ωB97M-V//r²SCAN+rVV10 gives the reaction [C2H2N3]* + MoO2Cl2 → Cl* + [C2H2N3]MoO2Cl at a full inhibitor layer of 1,2,4-triazole (bound by triazole + OH* → C2H2N3* + H2O; 3.4 per nm²), less one molecule per cell, on amorphous SiO₂ with 4.1×10¹⁴ OH/cm² (cell footprint 1.45 nm²) (remark: not checked against measurements; one patch of a glass that a learned potential made; the slab has a lower form) an ETS relative to the separated reactants of -0.02 eV, an energy barrier with respect to the adsorbed state of 1.13 eV and a net reaction energy with reactants and products at infinite separation of 0.51 eV.

optB88-vdW//r²SCAN+rVV10 predicts that the reaction Hf(NMe2)4 → Hf(NMe2)3* + NMe2* (Hf(NMe2)4 = tetrakis(dimethylamido)hafnium) at a full inhibitor layer of isopropanol (bound by iPrOH → C3H7O* + ½ H2; 4.0 per nm²), less one molecule per cell, on clean W(110) (cell footprint 1.48 nm²) (remark: not checked against measurements; the inhibitors move aside, over an unknown barrier) has an ETS relative to the separated reactants of 0.92 eV, an energy barrier with respect to the adsorbed state of 1.79 eV and a TS energy on the inhibited surface relative to that on the uninhibited surface, each at its best site of 3.88 eV.